HfSc₂N in Immm
functional: PBEsol
average DOS within approximately ±0.2 eV of the Fermi level: 0.812 states/eV per atom
average Fermi velocity: 2.843 10⁵ m/s
VRH shear modulus G: 37.94 GPa
isotropic Young's modulus in the Voigt–Reuss–Hill (VRH) scheme: 101.8 GPa
isotropic Poisson ratio (VRH): 0.341
longitudinal acoustic velocity (polycrystalline average): 4.848 km/s

CuPdZr in I4mm
functional: PBEsol
average DOS within approximately ±0.2 eV of the Fermi level: 0.500 states/eV per atom
average Fermi velocity: 4.206 10⁵ m/s
VRH shear modulus G: 53.24 GPa
isotropic Young's modulus in the Voigt–Reuss–Hill (VRH) scheme: 143.6 GPa
elastic tensor component C11: 185.9 GPa
elastic tensor component C12: 150.9 GPa

Al₃NiRu₂ in P3̄m1, +4.5% biaxial strain in the (0001) plane, other dimensions held
functional: r2SCAN
average DOS within approximately ±0.2 eV of the Fermi level: 0.242 states/eV per atom
total energy per atom referenced to zero strain: 71.70 meV atom⁻¹
direction-averaged in-plane stress σip (positive for tension): 18.01 GPa

Mo₅W₃ in Im3̄m
functional: revTPSS
average DOS within approximately ±0.2 eV of the Fermi level: 0.552 states/eV per atom

WSi in P4/nmm, +2% uniaxial strain along [100], other dimensions held
functional: r2SCAN
average DOS within approximately ±0.2 eV of the Fermi level: 0.244 states/eV per atom
average Fermi velocity: 4.709 10⁵ m/s
total energy per atom referenced to zero strain: 6.748 meV atom⁻¹
uniaxial stress (+ tensile, − compressive): 7.410 GPa

ZrCuAg2 in I4/mmm
functional: r2SCAN
average DOS within approximately ±0.2 eV of the Fermi level: 0.593 states/eV per atom
average Fermi velocity: 3.989 10⁵ m/s
isotropically averaged Drude plasma energy: 4.237 eV
intraband plasma frequency ωp (E ∥ ab): 4.738 eV
bare c-axis plasma frequency ωp,c: 2.995 eV
direction-averaged resistivity scaling figure of merit (ρ0λ): 13.37 10⁻¹⁶ Ω m²

LaYAg2 in Fm-3m
functional: r2SCAN+SOC
average DOS within approximately ±0.2 eV of the Fermi level: 0.684 states/eV per atom
average Fermi velocity: 4.018 10⁵ m/s

Cu₃Ti in Pmmn, -1.5% uniaxial strain along [100]
functional: HSE06
average DOS within approximately ±0.2 eV of the Fermi level: 0.510 states/eV per atom
total energy per atom referenced to zero strain: 2.313 meV atom⁻¹
uniaxial stress (+ tensile, − compressive): -3.597 GPa

GaCuRhMg in F4̄3m
functional: PBEsol
average DOS within approximately ±0.2 eV of the Fermi level: 0.439 states/eV per atom
average Fermi velocity: 7.263 10⁵ m/s
VRH shear modulus G: 33.13 GPa
isotropic Young's modulus in the Voigt–Reuss–Hill (VRH) scheme: 91.98 GPa
elastic tensor component C11: 146.5 GPa
elastic tensor component C12: 132.6 GPa

AlGaPdLa in R3m
functional: PBEsol
average DOS within approximately ±0.2 eV of the Fermi level: 0.647 states/eV per atom
average Fermi velocity: 3.872 10⁵ m/s
VRH shear modulus G: 40.84 GPa
isotropic Young's modulus in the Voigt–Reuss–Hill (VRH) scheme: 105.7 GPa
elastic tensor component C11: 170.0 GPa
elastic tensor component C12: 71.69 GPa

Zn₂NbSi in P4/mmm
functional: HSE06
average DOS within approximately ±0.2 eV of the Fermi level: 0.450 states/eV per atom
average Fermi velocity: 6.010 10⁵ m/s

Al₃Pt₂ in I4/mmm, on the lattice of Co2Al3
functional: AM05+SOC
average DOS within approximately ±0.2 eV of the Fermi level: 0.210 states/eV per atom

Al₃Rh₂Nb in P4/mmm, -2% biaxial strain in the (001) plane
functional: r2SCAN
average DOS within approximately ±0.2 eV of the Fermi level: 0.368 states/eV per atom
total energy per atom referenced to zero strain: 11.26 meV atom⁻¹
direction-averaged in-plane stress σip (positive for tension): -6.160 GPa

Ge5Si2C in Cmm2, at 16 GPa
functional: SCAN+rVV10
average DOS within approximately ±0.2 eV of the Fermi level: 0.036 states/eV per atom

Zr2NbN3 in Immm
functional: LDA (VWN)
average DOS within approximately ±0.2 eV of the Fermi level: 0.347 states/eV per atom

RhTa₅ in P4/mmm, -1% biaxial strain in the (001) plane
functional: LDA
average DOS within approximately ±0.2 eV of the Fermi level: 0.819 states/eV per atom

In4AsP3 in Pm-3m, +1% uniaxial strain along [110]
functional: OFR2
average DOS within approximately ±0.2 eV of the Fermi level: 0.584 states/eV per atom
total energy per atom referenced to zero strain: 0.399 meV atom⁻¹
uniaxial stress (+ tensile, − compressive): 0.830 GPa

Al4N3Sb in Pmm2, on the lattice of Al4N3As
functional: PBEsol+D3(BJ)
average DOS within approximately ±0.2 eV of the Fermi level: 0.120 states/eV per atom

Sc₂C (discandium carbide) in Pnnm
functional: HSE06
average DOS within approximately ±0.2 eV of the Fermi level: 0.253 states/eV per atom

PdRhTi₄ in P4/mmm, -2% biaxial strain in the (001) plane
functional: HSE06
average DOS within approximately ±0.2 eV of the Fermi level: 0.369 states/eV per atom
total energy per atom referenced to zero strain: 4.669 meV atom⁻¹
direction-averaged in-plane stress σip (positive for tension): -2.182 GPa

ScSb (scandium antimonide) in P6₃/mmc, at 0.5 GPa
functional: PBEsol
average DOS within approximately ±0.2 eV of the Fermi level: 0.243 states/eV per atom
average Fermi velocity: 5.078 10⁵ m/s
isotropically averaged Drude plasma energy: 2.745 eV
intraband plasma frequency ωp (E ∥ ab): 2.943 eV
bare c-axis plasma frequency ωp,c: 2.298 eV
direction-averaged resistivity scaling figure of merit (ρ0λ): 39.17 10⁻¹⁶ Ω m²

Ir₂SrAs₂ in I4/mmm, on the lattice of SrNi2As2
functional: TPSS
average DOS within approximately ±0.2 eV of the Fermi level: 0.643 states/eV per atom

Al₃InN₂As₂ in Cm
functional: r2SCAN
average DOS within approximately ±0.2 eV of the Fermi level: 0.089 states/eV per atom

Ge₂S₂SeTe in P3m1
functional: vdW-DF3-opt1
average DOS within approximately ±0.2 eV of the Fermi level: 0.399 states/eV per atom